First-principles data

At the PBE level, cubic U3SnO (Pm-3m) shows a maximum local magnetic moment of 1.26 Bohr magnetons, a saturation magnetization of 0.61 T, a magnitude of the spin polarization at the Fermi level of 57 % and a min(E_non-FM) − E_FM of 12 meV per magnetic atom. According to PBEsol, tetragonal Nb5B2P (I4/mcm) has a magnetization M of 0.00 μ_B/atom. According to PBE, monoclinic Li5Cu3O6(O2)2 (C2/m) has a maximum local magnetic moment of 0.36 Bohr magnetons, a saturation magnetization of 0.13 T, a magnitude of the spin polarization at the Fermi level of 69 % and a min(E_non-FM) − E_FM of 0.0 meV per magnetic atom. At the r²SCAN+U level, orthorhombic FeF2 (Pbcn) shows a magnetization M of 0.00 μ_B/atom. When FeF2 (amorphous) is measured, the saturation moment per atom is 1.3 μB (film, approximate; saturated at high field, below 21 K, magnetization).